## 5-coordinate surface site on α-AlF3(01-12), top Al atom (originally bonded to 5 F) carrying 1 DME (DME = 1,2-dimethoxyethane), 1.92 nm^2 surface supercell
r2SCAN+rVV10 results
Bader charge q of the aluminum atom: 2.66 e
total Bader charge on the ligands: 0.09 e
Al atom outward displacement: 0.24 Å
shortest bond length between the Al atom and the surface: 1.76 Å
number of unbroken bonds between the Al atom and the surface: 5

## hexagonal La2O3 [P-3m1], Al-on-La substitution (AlLa)
r²SCAN results
Bader charge of the Al atom in charge state +2: 2.56 e
Bader charge of the Al atom in charge state 0: 2.56 e
Bader charge of the Al atom in charge state -1: 2.55 e

## (0001) surface of fluorinated α-Al2O3, 10.2 F atoms/nm², top Al atom (originally bonded to 3 F and 3 O) carrying 2 SCH3 (the surface has 2 F fewer), rebuilt surface, 1.37 nm² simulation cell
r2SCAN+rVV10 results
remark: the surface has many rebuilt forms, and lower ones may exist
Bader charge q of the aluminum atom: 2.54 e
total Bader charge on the ligands: -1.48 e
Al atom outward displacement: 0.09 Å
shortest bond length between the Al atom and the surface: 1.76 Å
number of unbroken bonds between the Al atom and the surface: 4

## H-terminated (111) face of diamond, neutral Al atom on C's site, periodic surface cell, 0.88 nm²
r2SCAN+rVV10 results
Bader charge of the Al atom in the top atomic layer: 2.37 e
net Bader charge on the Al atom in the second atomic layer: 2.40 e
net Bader charge on the Al atom in the third atomic layer: 2.41 e
net Bader charge on the Al atom, fourth atomic layer: 2.41 e
Bader charge of the Al atom (in the eighth atomic layer): 2.41 e
Bader charge of the Al atom (in the top atomic layer, without that site's H): 2.27 e